Computed values

At the r²SCAN, from the optical spectrum level, Li15Cu8Si8 (R3m) shows a Drude plasma frequency of 5.52 eV.
According to r²SCAN, tetragonal ZrNb2 (I4/mmm, no. 139) has a ρ of 7.77 g cm⁻³, a formation energy with respect to competing phases of 55 meV/atom, a cohesion energy of 6.13 eV/atom and an electronic density of states at the Fermi level N(E_F) of 1.36 per eV per atom.